Simulation summary

[r2SCAN+rVV10] PbVO3Br [Pca2_1]: net magnetization = 0.00 μB per atom
[HSE06] BeSbF5 [P4/n]: computed smallest valence-to-conduction band separation at the same k-point = 6.31 eV, computed band-gap energy (incl. SOC) = 6.19 eV
[GGA-PBE] Cu on Cu(100) at +2% strain, at 308 K and 0.001 ML/s: surface diffusion barrier on terraces = 0.589 eV, step-down diffusion barrier = 0.601 eV
[r²SCAN] DyNiPt3Al5 [Cm]: atomic volume = 15.8 A^3/atom